Crystal & Space group & System & Theory & Result \\
\hline
MgSc$_2$ZrTe$_6$ & P-31m, trigonal & element: Te & r2SCAN+rVV10 & formation energy of a surface Te vacancy 3.15 eV \\
ordered Cd$_{0.8}$Zn$_{0.2}$O & R3m, rhombohedral & - & r2SCAN & net magnetic moment μ 0.00 Bohr magnetons per atom \\
CaO2 & I4/mcm & (213) surface & r2SCAN+rVV10 & surface energy per unit area 1.10 J m-2 \\
NaGe28MoTe6Se24 & P1 & - & r2SCAN & bulk modulus 24 GPa \\
zinc titanium nitride (ZnTiN$_2$) & Pna2$_1$, orthorhombic & (100) surface, slab: large & the study of adsorption in HSE06 (starting from r2SCAN+rVV10's structures) & CO adsorption energy (HSE06) -1.47 eV \\
copper(II) chromate (CuCrO$_4$) & C2/c, monoclinic & (11-1) surface & r2SCAN+U+rVV10 & surface energy per unit area 0.64 J m-2 \\
ZnSn$_2$Sb & I-42d, tetragonal & - & r2SCAN+rVV10 & net magnetic moment μ 0.00 Bohr magnetons per atom \\
NiCu$_2$In$_5$Sn & P3m1, trigonal & - & r2SCAN & mean atomic volume 20.4 Å3/atom \\
ZnBe4Se5 & P21 & - & r2SCAN+rVV10 & formation energy from the elements -0.91 eV/atom \\
Zr$_6$ZnSb & Fm-3m, cubic & - & r2SCAN+rVV10 & mean formation energy of a set of vacancies 1.73 eV \\
NaTlF$_4$ & P6$_3$mc, hexagonal & - & r2SCAN & net magnetic moment μ 0.00 Bohr magnetons per atom \\
IrGe$_2$ & Cmce, orthorhombic & (111) surface & r2SCAN & surface energy per unit area 1.09 J m-2 \\